DFT-HSE06 run on orthorhombic NiIrMnTa in Pmmm, no. 47 finished: DOS within ~0.2 eV of E_F = 0.386 states/eV per atom, spin polarization around the Fermi energy = -82.85 %, maximum spin magnetic moment on a single atom = 3.508 μ_B
DFT-r2SCAN run on tetragonal Zn₄Pt₅Co in P4/mmm, no. 123, +1% biaxial strain in the (001) plane, other dimensions held finished: computed band gap = 0.00 eV
r2SCAN+D3(BJ) run on tetragonal In₂BaO₄ in I4/mmm, no. 139 finished: harmonic average of the effective mass of holes over crystal directions = 1.473 m0, G_H = 51.62 GPa, Hill-averaged Young's modulus = 135.2 GPa, c11 = 194.4 GPa, c12 = 43.67 GPa
r2SCAN-L run on rhombohedral Ni₇W₆ in R3̄m, no. 166, +1.5% biaxial strain in the (0001) plane finished: DOS within ~0.4 eV of E_F = 1.109 states/eV per atom
DFT-HSE06 run on trigonal GaIn₅P₅As in P3m1, no. 156 finished: computed min. direct gap = 0.948 eV
PBEsol+DMFT run on ZnCoCr3AlSe8 in R3m (remark: not the ground state) finished: maximum long-time d-shell magnetic moment in the paramagnetic phase = 3.254 μ_B, largest instantaneous d-electron local moment = 3.451 μ_B
optB88-vdW run on cubic SnIrCoMg in F4̄3m, no. 216, on the lattice of MgRuIrSn finished: computed band gap = 0.00 eV
WC run on tetragonal ZnCuPt₂ in I4/mmm, no. 139 finished: enthalpy of formation = -0.37 eV/atom
DFT-r2SCAN run on tetragonal LuMg₄La₃ in P4/mmm, no. 123, +1.5% biaxial strain in the (001) plane finished: DOS within ~0.2 eV of E_F = 1.092 states/eV per atom, strain energy E_s = 1.985 meV atom⁻¹, average in-plane normal stress (+ tensile, − compressive) = 0.606 GPa
DFT-PBEsol run on trigonal AlIn₅P₄As₂ in P3m1, no. 156, +3% biaxial strain in the (11-20) plane finished: atomic volume = 26.4 Å³ per atom
DFT-r2SCAN run on rhombohedral BiFeO3 in R3c, -1% biaxial strain in the (11-20) plane finished: effective mass of electrons = 3.32 m0
DFT-r2SCAN run on trigonal ordered Al₀.₈₇₅In₀.₁₂₅As in P3̄m1, no. 164, on the lattice of Al7InP8 finished: power reflection coefficient at 589 nm = 49.67 %, n(589 nm) = 5.312, absorption index k at 589 nm = 1.540, n(193 nm) = 1.329, absorption index k at 193 nm = 3.211
rev-vdW-DF2 run on Nb in Im-3m, -3% uniaxial strain along [001] finished: DOS within ~0.2 eV of E_F = 1.542 states/eV per atom, mean carrier speed at the Fermi energy = 5.444 10⁵ m/s, strain energy E_s = 7.547 meV atom⁻¹, stress along the uniaxial loading direction (positive for tension) = -4.236 GPa
DFT-PBEsol run on monoclinic RhSr₃C₃P₂N in Pm, no. 6 finished: atomic volume = 20.4 Å³ per atom
DFT-HSE06 run on hexagonal VHf₆Sb₂ in P6̄2m, no. 189, at 6 GPa finished: computed band gap = 0.00 eV
N12 run on hexagonal titanium diselenide in P6₃mc, no. 186, -1.6% biaxial strain in the (0001) plane finished: DOS within ~0.2 eV of E_F = 0.351 states/eV per atom
DFT-PBEsol run on tetragonal PdFeSb in P4/nmm, no. 129, spins 90° spiral finished: DOS within ~0.4 eV of E_F = 0.855 states/eV per atom, maximum spin magnetic moment on a single atom = 2.333 μ_B, relative energy ΔE (FM start = 0) = 57.13 meV per Fe atom
optPBE-vdW run on tetragonal SnNi₃Pt₄ in I4/mmm, no. 139, spins alternating (100) planes finished: computed band gap = 0.00 eV
r2SCAN+D3(BJ) run on tetragonal CClN in P4/nmm, no. 129 finished: computed band gap = 6.52 eV
rev-vdW-DF2 run on MnS2 in R-3m finished: unit cell dimension a = 3.301 angstrom, unit cell dimension c = 33.04 angstrom, density ρ = 3.803 g/cm³, average distance from each atom to its closest neighbor = 2.321 angstrom [measured: MnS2 (hauerite, Pa-3): density = 3.4816 g/cm³ (X-ray)]
MACE-MPA-0 (machine-learned potential) run on tetragonal InIr₄Ca₂Ge₃ in P4̄m2, no. 115 finished: atomic volume = 19.1 Å³ per atom
PET-OMat-S (machine-learned potential) run on hexagonal NiTiGe in P6̄2m, no. 189 finished: enthalpy of formation = -0.63 eV/atom
rVV10 run on orthorhombic TaSe₅ in Cmcm, no. 63, at 1.5 GPa finished: computed band gap = 0.00 eV
DFT-HSE06 run on triclinic ordered Mg₀.₄Cd₀.₄Zn₀.₂S in P1, no. 1 finished: computed band gap = 3.09 eV
r2SCAN+D3(BJ) run on C5H3BrN2O2 in P1, at 4 GPa (remark: doubtful) finished: harmonic average of the effective mass of holes over crystal directions = 2.027 m0
HSEsol run on CaPb4Te5 in I4/m finished: computed min. direct gap = 1.636 eV, optical transition energy (median) = 2.664 eV
PBEsol+U run on Ti2N2O in Cmc21 finished: effective mass of electrons = 1.00 m0
PBEsol+SOC run on Fe5Al3 in Im-3m finished: DOS within ~0.2 eV of E_F = 0.966 states/eV per atom, maximum spin magnetic moment on a single atom = 2.129 μ_B, maximum absolute m_orb over all atomic sites = 0.045 μ_B
DFT-r2SCAN run on Ba3Ga2O6 in I4/mmm, at 5 GPa finished: unit cell dimension a = 3.915 angstrom, unit cell dimension c = 21.32 angstrom, density ρ = 6.582 g/cm³, average distance from each atom to its closest neighbor = 2.134 angstrom, minimum distance from Ba to its nearest neighbors = 2.654 angstrom, maximum distance from Ba to its first-shell neighbors = 2.828 angstrom
DFT-PBEsol run on tetragonal aluminum telluride in I4₁md, no. 109 finished: atomic volume = 34.6 Å³ per atom
TM run on tetragonal Tl₅Ti₄Sc in P4/mmm, no. 123 (remark: doubtful: the cells may be in different spin or electronic states, so their differences needn't come from the stated change) finished: net magnetic moment μ = 0.05 Bohr magnetons per atom
DFT-PBEsol run on tetragonal MoIn in P4/nmm, no. 129 (remark: doubtful) finished: mean carrier speed at the Fermi energy = 4.876 10⁵ m/s